DFT results

Formula & Space group & System & Functional & Remark & Result \\
\hline
monoclinic Cd₆S₅Te & Cm & neutral missing sulfur atom (v_S) (site 3 of 5), 36-atom supercell & r²SCAN & - & mean outward shift of the defect site's first shell of neighbours -0.134 Å; largest shift of a host atom 0.759 Å \\
monoclinic La₅Ir₂O₁₂ & C2/m & neutral missing oxygen atom (v_O) (site 1 of 4), 38-atom supercell & r²SCAN & - & mean outward shift of the defect site's first shell of neighbours -0.075 Å; largest shift of a host atom 0.154 Å \\
tetragonal Y₂HfP₃ & I4/mmm & neutral missing hafnium atom (v_Hf), 30-atom supercell & r²SCAN & - & mean outward shift of the defect site's first shell of neighbours 0.134 Å; largest shift of a host atom 0.143 Å \\
tetragonal Fe₃Co₄Pt & I4/mmm & neutral platinum on the cobalt site (Pt_Co), 32-atom supercell & GGA-PBEsol & doubtful: the result may have an error that comes from the set-up or the analysis & mean outward shift of the defect site's first shell of neighbours 0.048 Å \\
rhombohedral Na₂PbMnCl₆ & R3 & neutral manganese on the chlorine site (Mn_Cl) (site 2 of 2), 30-atom supercell & HSE & - & mean outward shift of the defect site's first shell of neighbours -0.157 Å; largest shift of a host atom 0.925 Å \\
monoclinic Pd₃Ni₇ & C2/m & neutral missing nickel atom (v_Ni) (site 4 of 4), 30-atom supercell & GGA-PBEsol & - & mean outward shift of the defect site's first shell of neighbours -0.020 Å; largest shift of a host atom 0.111 Å \\
monoclinic Ga₅AlPAs₅ & Cm & neutral missing arsenic atom (v_As) (site 3 of 5), 36-atom supercell & r²SCAN & - & mean outward shift of the defect site's first shell of neighbours -0.229 Å; largest shift of a host atom 0.749 Å \\
monoclinic ordered Cd₀.₇₅Zn₀.₂₅S₀.₂₅Se₀.₇₅ & Pm & neutral missing sulfur atom (v_S), 32-atom supercell & r²SCAN & - & mean outward shift of the defect site's first shell of neighbours 0.044 Å; largest shift of a host atom 0.716 Å \\
Zr4InGeN2 & P-6m2 & neutral Ge-on-In antisite, 32-atom cell & r²SCAN & - & mean outward shift of the defect site's first shell of neighbours -0.031 Å; largest shift of a host atom 0.069 Å \\
orthorhombic Ca₂Pt₃PdSi₄ & C222 & neutral palladium on the platinum site (Pd_Pt) (4-fold site), 30-atom supercell & r²SCAN & - & mean outward shift of the defect site's first shell of neighbours 0.021 Å; largest shift of a host atom 0.025 Å \\
orthorhombic Fe₃Co & Cmmm & neutral missing iron atom (v_Fe) (site 1 of 3), 32-atom supercell & r²SCAN & - & mean outward shift of the defect site's first shell of neighbours -0.068 Å; largest shift of a host atom 0.122 Å \\
monoclinic Pd₃Au₂Al & C2/m & neutral missing gold atom (v_Au) (site 3 of 3), 36-atom supercell & r²SCAN & - & mean outward shift of the defect site's first shell of neighbours -0.038 Å; largest shift of a host atom 0.088 Å \\